Computed values

| Compound | Space group | Method | Average electron effective mass [m₀] |
|---|---|---|---|
| ordered Cs1.5Li1.5Sb | R-3m | WC | 0.18 |